{"formula": "isolated slab with 7 metal-atom layers built from bulk P21/c ZrO2 in the (101) orientation", "case": "bare", "xc": "r2SCAN on r2SCAN+rVV10 geometries", "remark": "not checked against measurements", "specific surface energy (mean of both faces) [J m-2]": 1.7, "ΔE vs. bulk monoclinic (P21/c) [meV per cation]": 627.0, "absolute difference in E_vac between the top and bottom surfaces [eV]": 0.00}
{"formula": "CoSi2(001)/Pca2_1-Hf0.5Zr0.5O2(001)/CoSi2(001) junction in short circuit with Si termination of both electrodes", "case": "8 cation planes thick, ordered alloy, fluorite-type CoSi2 strained to fit the film, abrupt single-domain model, polarization counted from cubic fluorite, with 1 O removed for each outermost cation at its top interface, polarized away from the top interface", "xc": "PBEsol on r2SCAN+rVV10 geometries", "remark": "not checked against measurements; the electrode is strained by up to 5.1%; includes any change in the interface's reconstruction", "energy relative to the stoichiometric interface (O2 reference at 0 K, uncorrected) [eV per O removed]": 3.71}
{"formula": "hydrogenated a-Si containing 10 atomic percent hydrogen (represented by H12Si108)", "case": "reaction Si-Si + HF → Si-F + H-Si of one molecule with one Si-Si bond, at one 2.45 Å bond picked for a low transition state, with the attacked Si bonded to 4 Si, and the leaving Si to 4 Si at angles of 102°, 114° and 118° to the bond", "xc": "r2SCAN+rVV10", "remark": "this method missed its lab check on reaction energies; a learned potential made the glass; some cells of the glass have a lower form", "Gibbs free energy of reaction at 25 °C with each gas at 1 bar [eV]": -0.38, "Gibbs free energy of reaction at 400 °C with each gas at 1 bar [eV]": 0.19, "Gibbs free energy of reaction at 900 °C with each gas at 1 bar [eV]": 0.92}
{"formula": "In(C5H7O2)3 on hydroxylated α-Al2O3(0001) with 15.3 bridging OH per nm²", "case": "coverage 0.73 per nm², intact", "xc": "r2SCAN+rVV10", "remark": "not checked against measurements", "adsorption energy, defined as E(adsorbate/surface) − E(surface) − E(free adsorbate) [eV]": -1.91}
{"formula": "HfSiO4", "sg": "I41/amd", "case": "N on O's site, charge +2, spin 1/2, about C1 symmetry, nucleus: Si with 3 O at 1.59 to 1.60 Å and 1 N at 1.84 Å, 1.84 Å from the atom with the most spin", "xc": "HSE06", "remark": "a lower, rearranged state exists; the isotropic part lacks core polarization", "²⁹Si isotropic hyperfine coupling constant [MHz]": 22.3, "²⁹Si anisotropic hyperfine parameter b (with A∥ = a + 2b) [MHz]": 0.14}
{"formula": "a Si dangling bond (backed by two N and one O) near the interface of Si2N2O on Si(001)", "case": "3.4 Å into the amorphous Si2N2O from interface 2, total charge 0, reaction: Si-F + H2O → Si-OH + HF", "xc": "HISS", "remark": "one path at one site in one model; not checked against measurements", "barrier for the forward reaction [eV]": 1.63}
{"formula": "diamond cubic Si", "sg": "#227", "case": "carbon–arsenic complex (C_i–As_Si), charge +1, C1 symmetry, atom: the defect's C, with 3 Si as neighbours", "xc": "r2SCAN", "maximum eigenvalue of the atom's 3×3 on-site Hessian block (all other atoms frozen) [eV/Å²]": 34.8, "self-force constant along the middle principal axis with the rest of the lattice frozen [eV/Å²]": 28.3, "minimum principal value of the onsite force-constant tensor Φ_ii (all other atoms clamped) [eV/Å²]": 2.04}
{"formula": "uncovered (0001) face of cobalt", "case": "C atom (in C2H5; bonded to 3 H and C) of reacted GaEt3 (split into C4H10Ga (on Co) and C2H5 (on Co)), coverage 1.19 per nm²", "xc": "PBEsol ΔSCF on r2SCAN+rVV10 geometries", "remark": "not checked against measurements; other products may be lower", "C 1s CLS (reference: C bonded to 3 H and C in gas-phase Et3Ga, work function φ of the adsorbate-free surface added) [eV]": -0.86}
{"formula": "polar orthorhombic (Pca21) Hf0.5Zr0.5O2 with Ti on 6.25% of the cation sites", "case": "clamped to the polar phase's (111) plane at +2% biaxial strain, in its own lowest orientation, one quasi-random Hf15Zr15Ti2O64 cell", "xc": "r2SCAN+rVV10", "remark": "not checked against measurements", "theoretical band gap E_g (counting any defect levels) [eV]": 3.4}
{"formula": "gas-phase dissociative electron attachment e⁻ + SiH3Me → SiH3⁻ + CH3", "xc": "r2SCAN-D4//ωB97X-D3(BJ)", "remark": "not checked against measurements", "0 K thermochemical threshold energy [eV]": 2.18}
{"formula": "clean Si(001)-2x1", "case": "reaction C2H2(g) → C2H2* (addition to dangling bonds; one C atom bonds to each site) at neighbouring atoms of two dimers in one row (bare Ge and bare Ge), 2.36 nm² cell", "xc": "rev-vdW-DF2//r2SCAN+rVV10", "remark": "not checked against measurements", "reactant adsorption energy (negative if bound) [eV]": -0.48}
{"formula": "Ga dangling bond with two As and one O back-bond near the Al2O3/Ga-terminated GaAs(001) interface", "case": "0.8 Å into the GaAs from interface 1, the upper cation-terminated (001) face of GaAs against Al2O3, total charge 0, reaction: Ga-H → H in one of that atom's back bonds", "xc": "r2SCAN", "remark": "one path at one site in one model; only H's modes are counted; not checked against measurements", "zero-point energy contribution to the forward reaction barrier for hydrogen (¹H) [eV]": -0.049, "ZPE correction to E_a,fwd with D in place of H [eV]": -0.034, "ZPE(transition state) − ZPE(final state) for hydrogen [eV]": -0.044, "ΔZPE‡_rev (D) [eV]": -0.031, "ZPE(final state) − ZPE(initial state), H isotope [eV]": -0.004, "reaction-energy shift from zero-point motion for ²H [eV]": -0.003}
{"formula": "amorphous oxide with a metal composition of In:Ga:Zn = 1:3:6", "case": "O atom (bonded to 2 In and 2 Zn; 4.00 Å from the defect) at an O vacancy (charge +2; the missing O was bonded to 1 Ga and 3 Zn; nearest metals Zn at 2.2 Å, Ga at 2.5 Å, Zn at 2.6 Å, Zn at 2.7 Å and Zn at 3.4 Å)", "xc": "r2SCAN", "remark": "such values missed their lab check; a learned potential made the glass", "¹⁷O quadrupolar coupling constant C_Q [MHz]": -2.27, "EFG asymmetry parameter η": 0.78}
{"formula": "W(110) slab, initially bare, with F surface coverage of 10.6 atoms per square nanometre", "case": "removal of one surface atom as WF6(g), 0.85 nm² cell", "xc": "RPBE//r2SCAN+rVV10", "remark": "not checked against measurements; an upper bound", "removal energy at the easiest site found, with any ligands taken from the surface [eV]": 3.64}
{"formula": "MgF2 (110) surface", "case": "ligand transfer F* + SiCl2(CH3)2 → Cl* + SiFCl(CH3)2, which hands Cl to a top Mg atom (originally bonded to 5 F), 1.58 nm² cell", "xc": "RPBE//r2SCAN+rVV10", "remark": "r2SCAN+rVV10 missed its lab check on barriers", "activation energy from the adsorbed state [eV]": 0.92, "saddle-point energy relative to the separated reactants [eV]": 0.89, "activation energy of the reverse reaction, measured from the adsorbed products [eV]": 0.48}
{"formula": "reaction Ni(tmeda)Cl2(g) + 3/2 Si2H6(g) → NiSi2(s) + tmeda(g) + SiCl2(g) + 9/2 H2(g)", "case": "tmeda: tetramethylethylenediamine", "xc": "optB88-vdW//rev-vdW-DF2", "remark": "this method missed its lab check, putting depositions too far uphill", "ZPE-uncorrected reaction energy (electronic energies only) [eV]": -0.73, "Δ_rG at 200 °C, p_i = 1 bar for every gas [eV]": -3.37, "Δ_rG at 300 °C, p_i = 1 bar for every gas [eV]": -3.86, "Δ_rG at 400 °C, p_i = 1 bar for every gas [eV]": -4.35}
{"formula": "wet-etch step in which water, with the help of H3PO4(aq), cleaves the B-O bond of B(OH)2-OSi(OH)3 (model cluster for borosilicate glass)", "case": "3 further explicit waters, etchant at 1 mol/L, associative path", "xc": "PBE0-D3(BJ)/SMD//B3LYP-D4", "remark": "this method missed its lab check; the change with temperature is unreliable", "log₁₀(k_TST/s⁻¹) per bond (80 °C, [etchant] = 1 M)": 3.6, "log₁₀(k_TST/s⁻¹) per bond (160 °C, [etchant] = 1 M)": 3.3}
{"formula": "non-crystalline Ta2O5 carrying 4.7 OH per nm² of surface", "case": "Ti atom (in C6H18N3Ti; bonded to 3 N, and to 3 O of the surface) of the adsorbed product of the step O-H* + Ti(NMe2)4 → O-Ti(NMe2)3* + HNMe2, coverage 0.79 per nm²", "xc": "HSE06 ΔSCF on r2SCAN+rVV10 geometries", "remark": "its lab check passed, but had no case like this; one small patch, and a learned potential made the glass; the surface is metastable, as it has a lower form; its calibration, in a metal, may not carry over; the product may have lower forms; less sure for a transition metal in a compound", "Ti 2p3/2 core-electron binding energy (CEBE) from the adsorbate-free substrate's vacuum level on a scale anchored to one measured line [eV]": 461.13}
{"formula": "amorphous In-Zn oxide (In:Zn = 5:1)", "case": "In atom (bonded to 5 O; 2.92 Å from the defect) at interstitial H (charge +1; as a hydroxyl; nearest metals Zn at 2.6 Å, In at 2.7 Å, Zn at 2.8 Å, In at 2.9 Å and In at 3.2 Å)", "xc": "r2SCAN", "remark": "such values missed their lab check, which had only other elements; a learned potential made the glass", "indium-115 quadrupolar coupling C_Q [MHz]": -137, "EFG asymmetry parameter η": 0.89}
{"formula": "single Mn atom on freestanding 1T-SnS2 monolayer with two S vacancies at nearest sites on opposite faces", "xc": "RPBE on r2SCAN+rVV10 geometries", "remark": "the same calculation in r2SCAN+rVV10 missed its lab check", "saddle-point energy for permeation relative to the free atom [eV]": -1.65, "transition-state energy for passing through the sheet, relative to an adatom on the pristine sheet [eV]": 1.18}
{"formula": "Ga-Zn-O in the amorphous phase (Ga:Zn at. ratio 2:1)", "case": "O atom (bonded to 2 Ga and 2 Zn; 3.61 Å from the defect) at an O vacancy holding one H (charge -1; as H on metal; the missing O was bonded to 3 Ga; nearest metals Ga at 1.9 Å, Ga at 1.9 Å, Ga at 2.3 Å, Zn at 3.2 Å and Ga at 3.3 Å)", "xc": "LAK on r2SCAN geometries", "remark": "such values missed their lab check; a learned potential made the glass; metals trap two of the electrons, and in HSE06 such forms are almost never as stable as charge +1; the sign means little, as η is near 1", "¹⁷O quadrupolar coupling constant C_Q [MHz]": -2.88}
{"formula": "CrB-type NbB", "case": "r2SCAN structure, axes c < a < b", "xc": "PBEsol", "G/A (ballistic) across (111) [×10¹⁵ S/m²]": 0.513}
{"formula": "gaseous Mg(OEt)⁺", "case": "cation of: ethoxomagnesium", "xc": "ωB97M-V//ωB97X-D3(BJ)", "ground-state multiplicity": 1}
{"formula": "3L-WS2 in the AbA-BcB-AbA configuration", "case": "sites lettered from the bottom, anions in capitals, doped by two symmetric gates, carriers at 300 K, atoms held fixed", "xc": "LDA", "remark": "not checked against measurements", "fraction of the 2DHG in layer 1 from the bottom at sheet density p_s = 0.3×10¹³ cm⁻²": 0.20, "fraction of the 2DHG in layer 2 from the bottom at sheet density p_s = 0.3×10¹³ cm⁻²": 0.60, "fraction of the 2DHG in layer 3 from the bottom at sheet density p_s = 0.3×10¹³ cm⁻²": 0.20, "fraction of the doped electrons in layer 1 from the bottom at n = 0.3×10¹³ cm⁻²": 0.31, "fraction of the doped electrons in layer 2 from the bottom at n = 0.3×10¹³ cm⁻²": 0.37, "fraction of the doped electrons in layer 3 from the bottom at n = 0.3×10¹³ cm⁻²": 0.31}